Simulation summary

Formula, Space group, Case, Method, Remark, Result
indium gallium zinc oxide, R3m, "Li interstitial, atoms exchanged with reservoirs of the pure elements", hybrid DFT (HSE06), a lower state may be missing; not checked against measurements, formation energy with Fermi level in mid gap -2.04 eV; most stable charge with Fermi level in mid gap 1 e; formation energy with Fermi level at valence band top (charge +1) -3.57 eV
cuprite (cuprous oxide), -, "substitutional W impurity at the Cu site, atoms exchanged with reservoirs of the pure elements", r²SCAN with HSE06 band edges, not checked against measurements, formation energy with Fermi level in mid gap 1.91 eV; most stable charge with Fermi level in mid gap 1 e
cubic indium arsenide, F-43m, "substitutional Re impurity at the In site, atoms exchanged with reservoirs of the pure elements", r²SCAN+rVV10 with HSE06 band edges, not checked against measurements, formation energy with Fermi level in mid gap 3.02 eV; most stable charge with Fermi level in mid gap 1 e
monoclinic zirconia, P21/c, "H interstitial, atoms exchanged with reservoirs of the pure elements", r²SCAN with HSE06 band edges, a lower state may be missing; not checked against measurements, formation energy with Fermi level in mid gap -0.05 eV; most stable charge with Fermi level in mid gap 1 e
ceria (CeO2), -, "substitutional La impurity at the Ce site, atoms exchanged with reservoirs of the pure elements", r²SCAN with HSE06 band edges, not checked against measurements, formation energy with Fermi level in mid gap 1.68 eV; most stable charge with Fermi level in mid gap -1 e
rutile SnO2, P42/mnm, "Hf on Sn's site, with the pure elements as reservoirs", rev-vdW-DF2 with HSE06 band edges, not checked against measurements, formation energy with Fermi level in mid gap -5.23 eV; most stable charge with Fermi level in mid gap 0.00 e
h-boron nitride, P63/mmc, "substitutional Mn impurity at the B site, atoms exchanged with reservoirs of the pure elements", rev-vdW-DF2 with HSE06 band edges, not converged with the cell's size; not checked against measurements, formation energy with Fermi level in mid gap 5.53 eV; most stable charge with Fermi level in mid gap 0.00 e
ordered Hf0.5Zr0.5O2, P-1, "substitutional C impurity at the O site, chemically ordered alloy, 2i lattice site, neighbour shell of 1 Hf, 2 Zr and 1 O with mean radius 2.20 Å, chemical potential limit most favourable to the defect (C: 0 eV, O: -4.62 eV, pure elements taken as zero)", r²SCAN with HSE06 band edges, not checked against measurements, formation energy with Fermi level in mid gap 3.85 eV
alpha-aluminum fluoride, -, "substitutional In impurity at the Al site, atoms exchanged with reservoirs of the pure elements", r²SCAN with HSE06 band edges, not converged with the cell's size; not checked against measurements, formation energy with Fermi level in mid gap 4.87 eV; most stable charge with Fermi level in mid gap 0.00 e
ordered Ga0.125Al0.875N, Cm, "substitutional Hf impurity at the Ga site, chemically ordered alloy, elemental reservoirs (Δμ_i = 0 for all species)", r²SCAN with HSE06 band edges, not checked against measurements, formation energy with Fermi level in mid gap -1.47 eV; most stable charge with Fermi level in mid gap 1 e
zinc-blende aluminum phosphide, F-43m, "N interstitial, atoms exchanged with reservoirs of the pure elements", hybrid DFT (HSE06), a lower state may be missing; not checked against measurements, formation energy with Fermi level in mid gap 1.89 eV; most stable charge with Fermi level in mid gap 0.00 e; formation energy with Fermi level at valence band top (charge +2) 1.18 eV; formation energy with Fermi level at valence band top (charge +1) 1.42 eV; formation energy with Fermi level at valence band top (charge 0) 1.89 eV; formation energy with Fermi level at valence band top (charge -1) 3.49 eV
rhombohedral barium titanate, -, "substitutional Ga impurity at the Ba site, atoms exchanged with reservoirs of the pure elements", hybrid DFT (HSE06), not checked against measurements, formation energy with Fermi level in mid gap 4.43 eV; most stable charge with Fermi level in mid gap 1 e; formation energy with Fermi level at valence band top (charge +1) 2.29 eV; formation energy with Fermi level at valence band top (charge -1) 8.39 eV
Bi3SbTe6, R-3m, "Al interstitial, chemically ordered alloy, elemental reservoirs (Δμ_i = 0 for all species)", rev-vdW-DF2 with HSE06 band edges, a lower state may be missing; not checked against measurements, formation energy with Fermi level in mid gap 0.23 eV; most stable charge with Fermi level in mid gap 3 e
tungstenite (tungsten disulfide), P63/mmc, "substitutional P impurity at the S site, atoms exchanged with reservoirs of the pure elements", rev-vdW-DF2 with HSE06 band edges, not checked against measurements, formation energy with Fermi level in mid gap 1.15 eV; most stable charge with Fermi level in mid gap -1 e
α-silicon nitride, -, "substitutional Sb impurity at the Si site, at the 6c position, 4 × N at ⟨d⟩ = 1.74 Å, Δμ = 0 for every species exchanged, relative to its elemental phase", rev-vdW-DF2 with HSE06 band edges, not checked against measurements, formation energy with Fermi level in mid gap 6.22 eV; most stable charge with Fermi level in mid gap -1 e
ordered In0.125Al0.875N, Cm, "substitutional S impurity at the N site, ordered compound, not a random alloy, Wyckoff site 2a, 4 × Al at d_avg = 1.94 Å, Δμ_i = 0 for every element i (relative to the pure element)", r²SCAN with HSE06 band edges, not converged with the cell's size; not checked against measurements, formation energy with Fermi level in mid gap 0.82 eV; most stable charge with Fermi level in mid gap 1 e
cubic Y2O3, Ia-3, "H on O's site, with the pure elements as reservoirs", rev-vdW-DF2 with HSE06 band edges, not checked against measurements, formation energy with Fermi level in mid gap 4.18 eV; most stable charge with Fermi level in mid gap 1 e
alpha-arsenic triselenide, -, "substitutional C impurity at the As site, Wyckoff site 4e with 3 Se neighbors at an average distance of 2.42 Å, chemical potentials set to those of the pure elements", rev-vdW-DF2 with HSE06 band edges, not checked against measurements, formation energy with Fermi level in mid gap 3.18 eV; most stable charge with Fermi level in mid gap 0.00 e
baddeleyite-type hafnium oxide, -, "Au interstitial, atoms exchanged with reservoirs of the pure elements", r²SCAN with HSE06 band edges, a lower state may be missing; not checked against measurements, formation energy with Fermi level in mid gap 5.85 eV; most stable charge with Fermi level in mid gap 1 e
cubic boron arsenide, F-43m, "substitutional S impurity at the As site, atoms exchanged with reservoirs of the pure elements", rev-vdW-DF2 with HSE06 band edges, not checked against measurements, formation energy with Fermi level in mid gap 0.87 eV; most stable charge with Fermi level in mid gap 1 e
zinc-blende AlAs, F-43m, "interstitial Mg, with the pure elements as reservoirs", hybrid DFT (HSE06), a lower state may be missing; not checked against measurements, formation energy with Fermi level in mid gap 1.21 eV; most stable charge with Fermi level in mid gap 2 e; formation energy with Fermi level at valence band top (charge +2) -0.88 eV
alpha-germanium selenide, Pnma, "substitutional Cu impurity at the Ge site, atoms exchanged with reservoirs of the pure elements", rev-vdW-DF2 with HSE06 band edges, not checked against measurements, formation energy with Fermi level in mid gap 0.52 eV; most stable charge with Fermi level in mid gap -1 e
4H-silicon carbide, -, "Cr interstitial, atoms exchanged with reservoirs of the pure elements", r²SCAN with HSE06 band edges, a lower state may be missing; not checked against measurements, formation energy with Fermi level in mid gap 5.59 eV; most stable charge with Fermi level in mid gap 1 e
tetragonal germanium dioxide, -, "substitutional N impurity at the O site, atoms exchanged with reservoirs of the pure elements", r²SCAN with HSE06 band edges, not checked against measurements, formation energy with Fermi level in mid gap 4.36 eV; most stable charge with Fermi level in mid gap 0.00 e
wurtzite indium nitride, P63mc, "substitutional F impurity at the N site, atoms exchanged with reservoirs of the pure elements", hybrid DFT (HSE06), an unsure finite-size correction; not checked against measurements, formation energy with Fermi level in mid gap -4.68 eV; most stable charge with Fermi level in mid gap 2 e; formation energy with Fermi level at valence band top (charge +2) -5.36 eV
bromellite (beryllium oxide), -, "substitutional Mo impurity at the Be site, atoms exchanged with reservoirs of the pure elements", hybrid DFT (HSE06), a hybrid suits this metal reservoir poorly; not checked against measurements, formation energy with Fermi level in mid gap 8.80 eV; most stable charge with Fermi level in mid gap 1 e; formation energy with Fermi level at valence band top (charge +4) -1.34 eV; formation energy with Fermi level at valence band top (charge +3) -1.05 eV; formation energy with Fermi level at valence band top (charge +2) 0.15 eV; formation energy with Fermi level at valence band top (charge +1) 4.02 eV
YAl3N4, Cm, "substitutional Zr impurity at the Al site, ordered compound, not a random alloy, Wyckoff site 2a, 4 × N at d_avg = 1.95 Å, Δμ_i = 0 for every element i (relative to the pure element)", hybrid DFT (HSE06), a hybrid suits this metal reservoir poorly; not checked against measurements, formation energy with Fermi level in mid gap -1.03 eV; most stable charge with Fermi level in mid gap 1 e; formation energy with Fermi level at valence band top (charge +1) -2.90 eV; formation energy with Fermi level at valence band top (charge 0) 0.65 eV
zinc-blende Ge0.5Si0.5, F-43m, "substitutional Rh impurity at the Ge site, atoms exchanged with reservoirs of the pure elements", r²SCAN with HSE06 band edges, not checked against measurements, formation energy with Fermi level in mid gap 0.39 eV; most stable charge with Fermi level in mid gap 0.00 e
α-germanium telluride, R3m, "substitutional Cl impurity at the Te site, atoms exchanged with reservoirs of the pure elements", r²SCAN+rVV10 with HSE06 band edges, not checked against measurements, formation energy with Fermi level in mid gap -0.24 eV; most stable charge with Fermi level in mid gap 1 e
hafnon (hafnium silicate), -, "substitutional Y impurity at the Si site, atoms exchanged with reservoirs of the pure elements", r²SCAN with HSE06 band edges, not converged with the cell's size; not checked against measurements, formation energy with Fermi level in mid gap 2.90 eV; most stable charge with Fermi level in mid gap -1 e
GeSi3, P-4m2, "Gd on Ge's site, an ordered alloy, with the pure elements as reservoirs", r²SCAN with HSE06 band edges, not converged with the cell's size; the guest's 4f shell is frozen; not checked against measurements, formation energy with Fermi level in mid gap 2.39 eV; most stable charge with Fermi level in mid gap -1 e
tantalum(V) nitride, Cmcm, "substitutional B impurity at the Ta site, site 8f (6 N, ⟨d⟩ = 2.09 Å), chemical potentials of the pure elements", rev-vdW-DF2 with HSE06 band edges, not checked against measurements, formation energy with Fermi level in mid gap 3.90 eV; most stable charge with Fermi level in mid gap -2 e